Simulation summary

| Formula | Space group | System | Functional | Remark | Result | experimental value |
|---|---|---|---|---|---|---|
| α-PbO2-type SnO2(110) surface | Pbcn, no. 60 | t_film = 11.0 Å | r2SCAN+D3(BJ)-ATM | - | ionization energy 7.46 eV | SnO2 (P42/mnm): ionisation energy 7.9 eV (valence band maximum relative to vacuum) |
| CrPd3Au2 | C2/m | W substituting for Cr, 1 in 6 | r2SCAN | not the ground state | DOS within ~0.4 eV of EF 0.629 states/eV per atom; spin polarization P close to the Fermi level 38.84 %; net spin magnetization integrated over the cell 18.76 Bohr magnetons; largest atomic spin magnetic moment 3.497 Bohr magnetons | - |
| ordered YTa0.5Nb0.5N2O | Pm, no. 6 | - | PBEsol | - | hole effective mass (harmonic mean over directions) 0.909 m_e; Hill shear modulus 68.35 GPa; VRH-averaged elastic modulus E 181.9 GPa; ω_max(Γ) of the simulation cell 863.6 1/cm; formation energy referenced to the Pmc21 phases of YNbN2O and YTaN2O 0.446 meV atom⁻¹; Hill-averaged Poisson ratio 0.331 | - |
| HfNbPd | - | film, in (100) orientation,, film thickness ~8 Å, plane indexed on the ordered lattice, Pt replacing the outermost Pd atoms | PBEsol | - | vacuum work function 3.84 eV | - |
| ordered KIrTe0.5Se1.5 | Cm, no. 8 | - | PBEsol | - | volume per atom 23.8 Å^3/atom | - |
| triclinic CuWO4 | P-1 | Ni substituting for W, 1 in 4 | GAM | not the ground state; doubtful: the moment doesn't fit the electron count, so bands are partly filled on this k-mesh | net spin magnetization integrated over the cell 3.842 Bohr magnetons; largest atomic spin magnetic moment 0.638 Bohr magnetons | - |
| ordered LaAl0.75Ga0.25O3 | P-1, no. 2 | - | HSE06 | - | calculated electronic band gap 5.54 eV | - |
| RuAl2 | Fddd | Ga substituting for Ru, 1 in 8 | HSE06 | - | calculated energy separation between the highest filled and lowest empty states 0.000 eV | - |